First-principles data

According to DFT-PBEsol, aluminum substituting for gallium (AlGa) in trigonal Tb3Mn3Ga2Si in P31m, No. 157 (1 in 6) has a substitution energy of 0.70 eV.
According to DFT-PBEsol, strontium substituting for lanthanum (SrLa) in tetragonal CaLaCo4Ge4 in P4/mmm, No. 123 (1 in 4) has a substitution energy of 0.75 eV.
At the r²SCAN+D3(BJ)-ATM level, In substituting for Ge (site 1 of 6) in SnGe3Si in Cm (1 in 18) shows a substitution energy of 0.57 eV.
At the DFT-HSE06 level, indium substituting for cadmium (InCd) in cubic Rb2CaCdF6 in Fm-3m, No. 225 (1 in 4) (remark: doubtful: it includes the strain energy of another functional's geometry) shows a substitution energy of 1.18 eV.
According to r²SCAN+D3(BJ)-ATM, Si substituting for Mo in Mo2Ga2C in P63/mmc (1 in 16) (remark: doubtful) has a substitution energy of 2.78 eV.
According to PET-MAD-S 1.6 (machine-learned potential), cadmium substituting for indium (CdIn) (site 1 of 3) in tetragonal IrIn6 in P4/mmm, No. 123 (1 in 24) has a substitution energy of 0.02 eV.
At the DFT (LDA) level, Ga substituting for Hg (site 1 of 3) in CdHgTe2 in Pm (1 in 6) (remark: doubtful: it includes the strain energy of another functional's geometry) shows a substitution energy of 0.25 eV.
According to DFT-r2SCAN, bismuth substituting for nickel (BiNi) in Cu3Au-type PtNi3 (1 in 24) (remark: doubtful) has a substitution energy of 1.47 eV.
At the MACE-MPA-0 (machine-learned potential) level, lead substituting for indium (PbIn) (site 2 of 2) in rhombohedral ordered In0.5Ga0.5Sb in R3m, No. 160 (1 in 8) shows a substitution energy of 0.72 eV.
According to DFT-HSE06, Mn substituting for V in Ti4VGe3 in C2/c (1 in 4) has a substitution energy of 2.33 eV.
According to DFT-HSE06, arsenic substituting for sulfur (AsS) in orthorhombic AgHgSBr in Pmma, No. 51 (1 in 8) (remark: doubtful: it includes the strain energy of another functional's geometry) has a substitution energy of 1.51 eV.
According to DFT-PBEsol, Li substituting for Au in delta-AuSn in P63/mmc (1 in 16) has a substitution energy of -0.38 eV.
At the DFT-PBEsol level, silver substituting for zinc (AgZn) in tetragonal AuCu4Zn4 in I4/mmm, No. 139 (1 in 12) (remark: doubtful) shows a substitution energy of 0.35 eV.
According to SCAN+rVV10, silicon substituting for arsenic (SiAs) in tetragonal TaAs (tantalum arsenide) in I4_1md, No. 109 (1 in 18) (remark: doubtful: it includes the strain energy of another functional's geometry) has a substitution energy of 0.67 eV.
According to DFT-PBEsol, Bi substituting for Ni in PdNiGe in P4/nmm (1 in 8) has a substitution energy of 4.60 eV.
According to vdW-DF-C09, ruthenium substituting for tantalum (RuTa) in monoclinic Ba2BiTaO6 in C2/m, No. 12 (1 in 4) (remark: doubtful: it includes the strain energy of another functional's geometry) has a substitution energy of 7.43 eV.
According to DFT-HSE06, palladium substituting for platinum (PdPt) (site 1 of 3) in orthorhombic Ba2Pt4Ga3Sb in C222, No. 21 (1 in 12) has a substitution energy of 0.06 eV.
According to DFT (LDA), antimony substituting for phosphorus (SbP) (site 3 of 3) in rhombohedral Al4NP3 in R3m, No. 160 (1 in 12) (remark: doubtful: it includes the strain energy of another functional's geometry) has a substitution energy of 2.03 eV.
At the DFT-r2SCAN level, ruthenium substituting for rhodium (RuRh) in tetragonal RhCo3Al4 in P4/mmm, No. 123 (1 in 4) shows a substitution energy of 0.60 eV.
According to DFT-r2SCAN, tin substituting for aluminum (Sn_Al) in tetragonal V2Ir3Al in P4/mmm, No. 123 (1 in 4) has a substitution energy of 2.59 eV.
According to rev-vdW-DF2, tantalum substituting for indium (TaIn) in tetragonal silver indium sulfide (1 in 8) (remark: doubtful: it includes the strain energy of another functional's geometry) has a substitution energy of 0.85 eV.
At the DFT-PBEsol level, cadmium substituting for titanium (CdTi) in Ti2AlC MAX phase in P6_3/mmc, No. 194 (1 in 16) shows a substitution energy of 3.77 eV.
At the r²SCAN+rVV10+SOC level, lead substituting for sodium (PbNa) in monoclinic K3NaCu2As2 in Pm, No. 6 (1 in 4) (remark: doubtful: it includes the strain energy of another functional's geometry) shows a substitution energy of 1.25 eV.
According to OFR2, Ge substituting for Si (4-fold site) in Ca2Ni4AlSi3 in C222 (1 in 9) (remark: doubtful: it includes the strain energy of another functional's geometry) has a substitution energy of 0.18 eV.
According to r²SCAN+rVV10, zirconium substituting for scandium (ZrSc) in tetragonal MgSc2Co in P4/mmm, No. 123 (1 in 16) (remark: doubtful: it includes the strain energy of another functional's geometry) has a substitution energy of 0.32 eV.
According to DFT-r2SCAN, magnesium substituting for vanadium (Mg_V) in cubic VIr3 in Pm-3m, No. 221 (1 in 8) has a substitution energy of 0.83 eV.
At the DFT-PBEsol level, gallium substituting for silicon (GaSi) (next to 3 Ge and 1 Si) in monoclinic ordered Ge0.75Si0.25 in C2, No. 5 (1 in 6) shows a substitution energy of 0.33 eV.
At the DFT-PBEsol level, tungsten substituting for iridium (WIr) in tetragonal NbIr in P4/mmm, No. 123 (1 in 16) (remark: doubtful) shows a substitution energy of 1.97 eV.
According to DFT-r2SCAN, lead substituting for sodium (PbNa) in cubic NaAg3ZrSe4 in P-43m, No. 215 (1 in 4) has a substitution energy of 3.17 eV.
According to r²SCAN+D3(BJ), arsenic substituting for tellurium (AsTe) (next to 2 Sb and 1 Sc) in triclinic ScSbSe2Te in P1, No. 1 (1 in 6) has a substitution energy of 0.98 eV.
According to DFT-HSE06, H substituting for O (site 4 of 4) in Al2SiO5 in Pnnm (1 in 20) has a substitution energy of 7.47 eV.
At the r²SCAN+rVV10 level, yttrium substituting for strontium (YSr) in tetragonal Sr3Ni4Cu4 in I-42m, No. 121 (1 in 9) shows a substitution energy of -0.66 eV.